Calculated properties

* Al4ScY [#216]: MACE-MPA-0 (machine-learned potential) ΔEf -0.50 eV/atom